Calculated properties

With HSE06, we obtain for RbUI2Br8 (space group P-1) a computed bandgap energy of 2.2 eV.

With HSE06, we obtain for BaCrPu2N4 (space group Cmcm) a computed bandgap energy of 0.0 eV.

With HSE06, we obtain for C12H26N8O10Pt (space group P-1) a computed bandgap energy of 4.2 eV.

Calculations on C10H8CoN2O6V2 (space group P-1) with HSE06 yield a computed bandgap energy of 3.2 eV.

Calculations on LaAuZnP2 (lanthanum gold zinc phosphide) (space group P3m1) with HSE06 yield a computed bandgap energy of 0.2 eV.

Calculations on the Y-Mg-Ru compound Y6MgRu2 (space group Immm) with r2SCAN yield a computed bandgap energy of 0.0 eV.

With r2SCAN, we obtain for CaPdCuGe2 (calcium palladium copper germanide) (space group I-4m2) a computed bandgap energy of 0.0 eV.

With r2SCAN, we obtain for the Mg-Au-In compound Mg2AuIn2 (space group I4/mmm) a computed bandgap energy of 0.0 eV.